PBEsol on HSE06 geometries gives the scandium-nitrogen pair (Sc_{Ga}–N_{i}) in wurtzite GaN in P63mc (charge 0, spin 1/2, about C1 symmetry, nucleus: Ga with 4 N at 1.91 to 1.96 Å, 4.39 Å from the atom with the most spin) (remark: the isotropic part lacks core polarization) a ⁶⁹Ga isotropic hyperfine coupling of 16.4 MHz and an anisotropic part (A∥ − a_iso)/2 of the ⁶⁹Ga hyperfine interaction of 1.85 MHz.